First-principles data

Task: estimate the r2SCAN result for orthorhombic Mn2InN [Cmcm, #63].
Answer: largest local moment 3.34 μ_B, μ_0M 0.00 T, spin polarization ratio at the Fermi energy (absolute value) 0.00 % and energy of the lowest non-ferromagnetic order relative to the ferromagnetic state -217 meV per magnetic atom